Calculated properties

Compound, Space group, System, Functional, Result, expt.
AlPt4Fe3, "P4/mmm, no. 123", -, r²SCAN, density 14.41 g/cm³; energy above competing phases 16 meV/atom; cohesive energy 5.56 eV/atom; states at Fermi level 0.45 per eV per atom, -
Cs4Mg3GeI12, R-3m, -, r2SCAN+rVV10, density 4.53 g/cm³; energy above competing phases 20 meV/atom; cohesive energy 2.83 eV/atom, -
Hf2BiCsS6, "C2/m, no. 12", -, r2SCAN+rVV10, density 4.73 g/cm³; energy above competing phases 26 meV/atom; cohesive energy 4.96 eV/atom, -
ZrScC, "F-43m, no. 216", -, r²SCAN, density 4.71 g/cm³; energy above competing phases 44 meV/atom; cohesive energy 6.43 eV/atom; states at Fermi level 0.64 per eV per atom, -
Ni8Si16H, Imm2, no spin, r²SCAN, density 4.79 g/cm³; cohesive energy 4.83 eV/atom; states at Fermi level 0.305 per eV per atom, -
InZn5Cu5Ni12Te2, "P4/mmm, no. 123", -, r²SCAN, density 8.50 g/cm³; cohesive energy 3.69 eV/atom; states at Fermi level 0.469 per eV per atom, -
Zr6C3Bi2H4, "R-3m, no. 166", -, r²SCAN, density 7.48 g/cm³; energy above competing phases 0 meV/atom; cohesive energy 5.55 eV/atom; states at Fermi level 0.22 per eV per atom, -
W4Mg3O16, "P1, no. 1", -, r2SCAN+U, density 6.57 g/cm³; energy above competing phases 142 meV/atom, -
B14As3P11, "R3m, no. 160", -, r2SCAN+rVV10, density 3.53 g/cm³; energy above competing phases 18 meV/atom; cohesive energy 5.27 eV/atom, -
V2ZnO4, "Fd-3m, no. 227", -, r²SCAN, density 5.26 g/cm³; energy above competing phases -38 meV/atom; cohesive energy 5.57 eV/atom, "density 5.17 g/cm³ (spinel, X-ray density)"
Pb2CaO2Br2, "C2/m, no. 12", -, r2SCAN+rVV10, density 6.45 g/cm³; energy above competing phases -8 meV/atom; cohesive energy 4.25 eV/atom, -
ThSc2CsAsTe3, "P-3m1, no. 164", -, r²SCAN, density 6.08 g/cm³; energy above competing phases 36 meV/atom; cohesive energy 4.49 eV/atom; states at Fermi level 0.35 per eV per atom, -
AsSe2, C2, -, r2SCAN+rVV10, density 4.86 g/cm³; energy above competing phases 23 meV/atom; cohesive energy 2.91 eV/atom, -
Ga2Ca2O5, "Ima2, no. 46", -, r²SCAN, density 4.58 g/cm³; cohesive energy 5.30 eV/atom, -
orthorhombic perovskite GaYO3, -, -, r²SCAN, density 6.24 g/cm³; energy above competing phases 33 meV/atom, -
Fe4O5, Cmcm, -, r2SCAN+U, density 5.57 g/cm³; energy above competing phases 61 meV/atom, -